[SevenNet-0 (machine-learned potential)] Ta2Ni2GeSi (space group Pmc21, #26): volume = 13.9 A^3/atom
[HSE12] Mg2Ga (space group R32, #155), (10-10) surface, film 6.2 angstroms in thickness (remark: doubtful: it includes the strain energy of another functional's geometry): surface formation energy = 0.72 J m-2
[r2SCAN meta-GGA] TiRh3 (space group Pm-3m), Bi substituting for Ti, 25% Bi: average DOS within approximately ±0.4 eV of the Fermi level = 0.732 states/eV per atom
[HSE06 hybrid DFT] ScZr12Al3 (space group P4/mmm, #123), neutral point defect V_Zr (site 1 of 5), pure-element reservoirs, 32-atom supercell (remark: doubtful: it includes the strain energy of another functional's geometry): formation enthalpy = 2.41 eV
[DFT-LDA] Ti4GaGe7 (space group C2, #5), neutral point defect V_Ge (site 2 of 5), 48-atom supercell: average DOS within approximately ±0.4 eV of the Fermi level = 0.389 states/eV per atom
[r2SCAN meta-GGA] In3AlP2As2 (space group Cmm2, #35): electron effective mass = 0.09 mₑ
[SCAN+rVV10] Ti2FePt (space group P4/mmm): average DOS within approximately ±0.4 eV of the Fermi level = 0.788 states/eV per atom
[HSE06 hybrid DFT] Nb6CP2 (space group C2/m, #12), vanadium-for-Nb substitution (14-fold site), site fraction 1/18 (remark: doubtful: it includes the strain energy of another functional's geometry): substitution energy = 0.58 eV
[GFN1-xTB (tight binding)] SnPt4Se10 (space group P-3m1, #164): average DOS within approximately ±0.4 eV of the Fermi level = 0.425 states/eV per atom
[rev-vdW-DF2] Bi5SbTe8S (space group Cm, #8): formation energy = -0.22 eV/atom
[HSE06 hybrid DFT] YFe4Ni8 (space group C2/m), neutral Fe vacancy, 26-atom cell: average DOS within approximately ±0.4 eV of the Fermi level = 0.234 states/eV per atom, spin polarization near E_F = 3.18 %, total spin moment m_s of the cell = 33.2 μ_B, largest local spin magnetic moment μ_spin = 3.351 μ_B
[DFT (PBEsol)] Cu2SiS3 (space group Fdd2, #43), (010) surface, film 11.0 angstroms in thickness: ionization energy = 5.28 eV
[PET-OMat-S (machine-learned potential)] MgCd3SeSTe2 (space group Cm, #8): volume = 31.1 A^3/atom
[r2SCAN meta-GGA] NaLi2AgI4 (space group I-42m, #121): electron effective mass = 0.33 mₑ
[DFT (PBEsol)] WPt5 (space group Cmmm), (010) surface, 5.9 Å film: surface formation energy = 1.97 J m-2
[HSE06 hybrid DFT] Zr3RuFe2 (space group P4/mmm, #123), (101) surface, film 9.0 angstroms in thickness (remark: doubtful: it includes the strain energy of another functional's geometry): surface formation energy = 2.32 J m-2